{"compound": "trivalent carbon defect bonded to three silicon atoms near the interface of SiO2 on the polar faces of 4H-SiC", "system": "0.8 Å into the 4H-SiC from interface 2, the C face, (000-1), of 4H-SiC against SiO2, total charge 0, reaction: C-H + H2O → C-OH + H2", "method": "r²SCAN+rVV10", "remark": "one path at one site in one model; not checked against measurements", "energy of the activated complex (ref. charge-neutral passivated site alone and free H2O) [eV]": 5.69, "final-state energy minus the summed energies of the separate neutral passivated site and gas-phase H2O molecule [eV]": 2.04}